Calculated properties

formula & symmetry & system & method & remark & result \\
\hline
magnesia & - & O-site F complexed with an O vacancy defect (F$_{O}$–Vac$_{O}$) & HSE06 hybrid DFT & - & total magnetization for charge state q = +3 0 μB; total magnetization for charge state q = +2 1 μB; total magnetization for charge state q = +1 0 μB \\
triclinic antimony thiophosphate & P$\bar{1}$ & S vacancy defect (Vac$_{S}$), Wyckoff site 2i, x = 0.2, y = 0.87, z = 0.75 & r2SCAN+rVV10 with HSE06 band edges & further charges may be stable & ZPL energy for electron capture by the +2 charge state 1.73 eV; reorganisation energy λ for electron capture by a centre of charge +2 0.87 eV; average phonon energy for electron capture in charge state +2 18 meV; Huang–Rhys factor S (lower bound, electron capture, q = +2) 49.7; classical electron capture barrier for charge state +2 0.21 eV; luminescence peak if a centre of charge +2 captures an electron radiatively 0.86 eV \\
Mg3CdTe4 & P-43m & Cd on Te's site & HSE06 hybrid DFT & further charges may be stable & transition level ε(0/−1) measured from the VBM 2.42 eV; transition level ε(0/−1) measured down from the CBM 0.34 eV \\
Cd2ZnTe3 & Cc & Te on Cd's site, site 4a at 0.0 0.25 0.5 & r2SCAN+rVV10 with HSE06 band edges & - & transition level ε(−1/−2) measured from the VBM 1.42 eV; transition level ε(−1/−2) measured down from the CBM 0.34 eV \\
HfZrO4 & Pc & Ta on Hf's site next to Y on Hf's site, an ordered alloy & HSE06 hybrid DFT & some electrons of Ta_Hf–Y_Hf(-5) may be the host's own; Ta_Hf–Y_Hf(-5) may not be converged; some electrons of Ta_Hf(-4) may be the host's own & E$_{bind}$ ((Ta$_{Hf}$–Y$_{Hf}$)$^{-5}$ from Ta$_{Hf}^{-4}$ + Y$_{Hf}^{-1}$, positive means attraction) -0.37 eV \\
rhombohedral Cs$_2$LiScCl$_6$ & R$\bar{3}$m & Cs vacancy defect (Vac$_{Cs}$), Wyck. 6c, x/a = 0, y/b = 0, z/c = 0.29 & r2SCAN+rVV10 with HSE06 band edges & further charges may be stable & ZPL energy for electron capture by the 0 charge state 4.12 eV; reorganisation energy λ for electron capture by a centre of charge 0 1.79 eV; average phonon energy for electron capture in charge state 0 29 meV; Huang–Rhys factor S (lower bound, electron capture, q = 0) 60.7; classical electron capture barrier for charge state 0 0.76 eV; luminescence peak if a centre of charge 0 captures an electron radiatively 2.34 eV \\
AgZnVO4 & I-4 & Mo on V's site & r2SCAN with HSE06 band edges & further charges may be stable & no-phonon line energy for hole trapping by the defect in charge state 0 2.85 eV; E$_{rel}$ (h⁺ capture at q = 0) 0.69 eV; average phonon energy for hole capture in charge state 0 84 meV; S (Huang–Rhys, lower bound) for h⁺ capture at q = 0 8.2; classical barrier for nonradiative hole capture in charge state 0 1.68 eV; emission peak energy for radiative hole capture in charge state 0 2.16 eV \\
monoclinic SnVSe$_4$ & C2/m & - & r2SCAN+rVV10 & - & single-layer work function Φ 5.89 eV; net magnetic moment of the monolayer 0.27 μB per formula unit; monolayer thickness between outermost atomic centers 3.19 angstrom; center-to-center distance between adjacent layers in the bulk 5.87 angstrom; closest atomic contact between neighboring layers 3.44 angstrom \\
hexagonal Ti$_2$AlO & P6$_3$/mmc & dilute O-site B (B$_{O}$) & r2SCAN meta-GGA & - & dissolution energy at saturation 0.46 eV; volume difference relative to the pure host 7.5 Å³ per solute atom \\
gallium(III) nitride & - & Ga-site Li complexed with an interstitial H atom (Li$_{Ga}$–H$_{i}$) & HSE06 hybrid DFT & - & E$_{bind}$ (E$_F$ at the VBM, positive means attraction) 1.45 eV; E$_{bind}$ (E$_F$ at midgap, positive means attraction) 2.63 eV; E$_{bind}$ (E$_F$ at the CBM, positive means attraction) 1.90 eV; E$_{bind}$ (neutral defects, positive means attraction) 4.61 eV \\
monoclinic HfO2 & P21/c & Y on Hf's site next to interstitial Li & HSE06 hybrid DFT & shallow levels aren't counted & q$_{max}$ (most positive stable charge) 1 e \\
rhombohedral barium nickel vanadate & R$\bar{3}$ & (01$\bar{1}$5) face, outermost layer O, subsurface 2 O & r2SCAN+U & - & out-of-plane displacement of outer oxygen atoms (positive away from the slab centre) -0.14 angstrom \\